Calculations on HgTe₆ (C2, #5) (temperature: 300, carriers: electrons, doping: 19) with r²SCAN yield a ratio of the best axis's peak power factor with electrons at 300 K by AMSET to the worst axis's at that doping of 1.8, a peak figure of merit with electrons at 300 K for an assumed lattice of 0.60, an electrons' deformation potential of 1.7 eV and an electronic permittivity, as AMSET was given it of 25.4.

With r²SCAN, we obtain for Lu4C3 (I-43d) (temperature: 300, carriers: electrons, doping: 19) a ratio of the best axis's peak power factor with electrons at 300 K by AMSET to the worst axis's at that doping of 1.0, a peak figure of merit with electrons at 300 K for an assumed lattice of 0.44, an electrons' deformation potential of 3.4 eV, an electronic permittivity, as AMSET was given it of 14.0 and a static permittivity, as AMSET was given it of 64.1.

Calculations on c-zirconium(IV) nitride (I-43d, #220) (temperature: 300, carriers: electrons, doping: 19) with r²SCAN yield a ratio of the best axis's peak power factor with electrons at 300 K by AMSET to the worst axis's at that doping of 1.0, a peak figure of merit with electrons at 300 K for an assumed lattice of 0.51, an electrons' deformation potential of 0.9 eV, an electronic permittivity, as AMSET was given it of 11.2 and a static permittivity, as AMSET was given it of 44.0.

Calculations on chalcopyrite zinc germanium nitride (temperature: 300, carriers: electrons, doping: 19) with r²SCAN yield a ratio of the best axis's peak power factor with electrons at 300 K by AMSET to the worst axis's at that doping of 1.0, a peak figure of merit with electrons at 300 K for an assumed lattice of 0.16, an electrons' deformation potential of 6.7 eV, an electronic permittivity, as AMSET was given it of 5.7, a static permittivity, as AMSET was given it of 10.2 and a polar phonon's effective energy of 80 meV.